Calculated properties

compound, symmetry, method, V/N [Å³/atom]
Co5Te6, R-3, DFT-r2SCAN, 19
Ag1 Sr2, #140, DFT-r2SCAN, 38